Computed values

When gaseous InMe2(OMe)⁺ (doublet, cation of: methoxodimethylindium) is calculated with ωB97X-D3(BJ), the energy of zero-point vibrations is 3.002 eV.

When the (132) surface of NiSi2 (fluorite structure, unreconstructed, terrace ending in a whole Si-Ni-Si layer, vicinal to (111), third lowest-energy edge termination in PBEsol at midway chemical potentials, whose least coordinated atom is Ni with 4 neighbours, with 1 fewer Si atom per period than the crystal and its terraces would have) is calculated with RPBE on rescaled PBEsol geometries (remark: not checked against measurements), the WF is 4.43 eV.

We ran optB88-vdW//r2SCAN+rVV10 on the reaction SiMe3(NMe2) → SiMe3* + NMe2* (SiMe3(NMe2) = (dimethylamino)trimethylsilane) on hydroxylated monoclinic ZrO2(-111) facet bearing 4.5 bridging OH groups per square nanometer (1.33 nm² of surface per supercell) (remark: not checked against measurements) and found that its reaction energy from the separated reactants to the adsorbed products, with the surface annealed is -0.83 eV.

When an extra In atom in amorphous Al3O3N (mean over cells' lowest sites) is calculated with HSE06 on r2SCAN geometries (remark: not checked against measurements; a learned potential made the glass), the trap level Et − Ev (3+/+) is 2.35 eV.

We ran PBE0-D3(BJ)//ωB97X-D3(BJ) on the gas-phase dissociative electron attachment e⁻ + GaH3(NMe3) → GaH2(NMe3)⁻ + H (remark: not checked against measurements) and found that its thermochemical threshold at 0 K is 2.94 eV.

We ran PBEsol on an adatom of palladium on the Pd–Si-terminated (0001) facet of Pd2Si in the Fe2P structure (without reconstruction, thermodynamically most stable termination) (remark: not checked against measurements; the crystal distorts easily, so it may depend on the cell) and found that its E_form^eff (T = 300 °C, vs. bulk crystal at exact stoichiometry) is 0.67 eV.

When HfO2:Er (Pca2₁, 6.25% cation-site substitution, 1.56% of O sites vacant for charge balance) (biaxially strained (-2%) (001) film, one Hf30Er2O63 special quasi-random supercell, monodomain state, direction 1 the long axis and direction 3 the polar axis, with P measured from fluorite) is calculated with r²SCAN (remark: not checked against measurements), the 33 component of the piezoelectric stress tensor e is -0.64 C/m2, the 31 component of the piezoelectric stress tensor e is -0.80 C/m2, the 32 component of the piezoelectric stress tensor e is -1.39 C/m2, the 15 component of the piezoelectric stress tensor e is -0.02 C/m2 and the 24 component of the piezoelectric stress tensor e is 0.74 C/m2.

When an O atom (bonded to 1 In and 2 Zn; to 1 In and 3 Zn without the defect; 3.26 Å from the defect) at interstitial H (charge +1; as a hydroxyl; nearest metals In at 2.4 Å, In at 2.7 Å, Zn at 2.8 Å, Ga at 2.8 Å and In at 2.9 Å) in amorphous InGaZnO4 is calculated with LAK on r2SCAN geometries (remark: such values missed their lab check; a learned potential made the glass), the ¹⁷O quadrupolar coupling constant C_Q is 4.30 MHz.

When the reaction [C4H9S]* + MoO2Cl2 → Cl* + [C4H9S]MoO2Cl at a full inhibitor layer of butanethiol (bound by BuSH → C4H9S* + H*; 0.8 per nm²) on pristine amorphous HfO2 (1.19 nm² of surface per supercell) is calculated with r2SCAN+rVV10 (remark: an unconfirmed saddle; one patch of a glass that a learned potential made), the interatomic distance between the reacting molybdenum and sulfur atoms at the transition state is 2.28 Å, the interatomic distance between the reacting chlorine and hafnium atoms at the transition state is 2.48 Å, the interatomic distance between the reacting molybdenum and chlorine atoms at the transition state is 3.39 Å and the interatomic distance between the reacting sulfur and hafnium atoms at the transition state is 4.01 Å.

We ran PBEsol on substitutional Co on the Ru site at the Σ5(310)[001] symmetric tilt grain boundary of CsCl-type RuAl (segregant areal density 1.18 nm^-2) and found that its magnetic moment of the Co solute is 1.39 μB.

We ran LAK on r2SCAN geometries on an O atom (bonded to 2 In and 1 Zn; 1.97 Å from the defect) at interstitial H (charge -1; as a hydroxyl; nearest metals Ga at 2.4 Å, In at 2.7 Å, In at 2.9 Å, Zn at 2.9 Å and In at 3.1 Å) in amorphous In-Ga-Zn oxide (In:Ga:Zn = 2:1:1) (remark: such values missed their lab check; a learned potential made the glass; the structure isn't a minimum in HSE06; it may ionize in a larger cell; metals trap two of the electrons, and in HSE06 such forms are almost never as stable as charge +1; includes a lasting rearrangement of the glass) and found that its ¹⁷O quadrupolar coupling constant C_Q is 4.31 MHz.

When wurtzite AlN with B on 4.17% of the cation sites ((0001) film at -1% biaxial strain, one quasi-random Al46B2N48 cell, lowest unconstrained path found for polarization reversal in 48 formula units) is calculated with HSE06 on r2SCAN+rVV10 geometries (remark: not checked against measurements), the ΔEsw (switching barrier) is 88.2 meV per formula unit.

When aqueous [Pd(OH)2(H2O)2] (square planar, singlet) is calculated with B3LYP-D4/C-PCM with no outer waters, the O–H bond length of the H with the most positive partial charge is 0.973 Å, the E_ZPE is 199.0 kJ mol⁻¹ and the coordination number of palladium is 4.

We ran r²SCAN on S at the Rh(111)/TiN(111) coincidence interface with Ti-terminated TiN (1.00 nm² of interface per solute atom, surface cell ratio 16:13, relative rotation 13.9°, residual TiN strain -0.4% / -0.4%) (remark: not checked against measurements; an idealized interface, with no sites tried inside the TiN; the conductor would break within itself first) and found that its ΔE_seg^s, bulk Rh substitutional site → TiN fracture surface (negative if segregation is favored) is -4.70 eV.

We ran ωB97M-V/SMD//B3LYP-D4 on the third intermediate in the aqueous cleavage of the Si-N bond of Si(OSiH3)2(OH)-NHSiH3 (a cluster model of silicon oxynitride) by F⁻ (3 further explicit waters, etchant at 1 mol/L, associative path; at this point: adduct) and found that its Wiberg bond index of the Si–N bond to the leaving group is 0.34, its IAO atomic charge at the Si centre is 1.85 e, its leaving-nitrogen IAO charge is -0.94 e and its Wiberg index of the Si–F bond just formed is 0.48.

When an interstitial molybdenum atom (Mo_{i}) in alpha-AlF3 (chemical potentials referenced to the elemental phases) is calculated with r2SCAN with HSE06 band edges (remark: a lower state may be missing; an unsure finite-size correction; not checked against measurements), the formation energy ΔEf with the Fermi level at the center of the bandgap is 5.98 eV and the stable charge state q at midgap EF is 2 e.

We ran HSE06-D3(BJ)//r2SCAN+rVV10 on the reaction O-H* + Hf(NMe2)4 → O-Hf(NMe2)3* + HNMe2 (Hf(NMe2)4 = tetrakis(dimethylamido)hafnium) at a full inhibitor layer of trimethoxy(propyl)silane (bound by Si(nPr)(OMe)3 + H* → SiC5H13O2* + CH4O; 1.6 per nm²) on a-Ta2O5 with a surface OH coverage of 4.7 per nm² (1.27 nm² of surface per supercell) (remark: not checked against measurements; one patch of a glass that a learned potential made; other bonds change too; the slab has a lower form) and found that its transition-state energy relative to the separated reactants is -1.47 eV, its energy change of reaction from isolated reactants to adsorbed products is -2.07 eV and its overall energy change of reaction from isolated reactants to isolated products is -1.81 eV.

We ran transition-state theory on rev-vdW-DF2//r2SCAN+rVV10 on bis(ethylcyclopentadienyl)ruthenium adsorbed on a full inhibitor layer of chlorotrimethylsilane (bound by SiMe3Cl → SiC3H9* + Cl*; 2.2 per nm²) on bare TiN(100) (1.78 nm² cell, gas at 10 Pa) (remark: not checked against measurements; with estimated vibrations) and found that its log10 of the equilibrium fractional coverage by the intact molecule at 250 °C, ignoring reactions is -8.4.

We ran PBE0-D3(BJ)//ωB97X-D3(BJ) on the gas-phase dissociative electron attachment e⁻ + SiF(OMe)3 → Si(OMe)3 + F⁻ (remark: not checked against measurements) and found that its thermochemical threshold at 0 K is 3.57 eV.

When a free-standing 1.03 nm diameter [010] nanowire of PtSi (space group Pnma) (20 atoms per repeat, as Pt10Si10) is calculated with r²SCAN (remark: not checked against measurements), the energy ΔE above the bulk crystalline phase (T = 0 K) is 0.639 eV/atom and the (E − E_bulk)/A at 0 K (A the nominal surface area) is 1.75 J/m^2.

When a vacancy–hydrogen defect pair (V_{As}–H_{i}) in GaAs (charge -1, spin 1/2, about C1 symmetry, nucleus: Ga with 3 As at 2.49 to 2.67 Å, 1 Ga at 2.73 Å and 1 H at 2.77 Å, 3.62 Å from the atom with the most spin) is calculated with r2SCAN on HSE06 geometries (remark: this charge is never the stable one), the integrated spin magnetization in the atom's Voronoi volume is 0.040 electrons.

We ran HSE06 on r2SCAN geometries on an O atom (bonded to 2 Ga and 1 Zn at 1.81 to 1.94 Å) in amorphous ternary oxide containing gallium and zinc in a mole ratio of 2 to 1 (defect-free, melt-quenched sample 2) (remark: such values missed their lab check; a learned potential made the glass) and found that its ¹⁷O quadrupolar coupling constant C_Q is 5.35 MHz.

When the aqueous HF + H3PO4 etch step that breaks the Si-O bond of the SiO2 model cluster Si(OSiH3)(OH)2-OSiH3 (with 3 extra water molecules treated explicitly, 1 mol L⁻¹ preassembled etchant, via an associative pathway) is calculated with PBE0-D3(BJ)/SMD//B3LYP-D4 (remark: this method missed its lab check; the change with temperature is unreliable), the log10 of the pseudo-first-order Eyring rate constant per bond in s⁻¹ at 80 °C and 1 mol/L preassociated etchant is 1.5 and the log10 of the pseudo-first-order Eyring rate constant per bond in s⁻¹ at 160 °C and 1 mol/L preassociated etchant is 1.5.

When the gas-phase dissociation AlMe(OMe)2 → Al(OMe)2 + CH3 is calculated with r2SCAN-D4//ωB97X-D3(BJ) (remark: not checked against measurements), the energy required to break the bond at T = 0 K is 3.31 eV.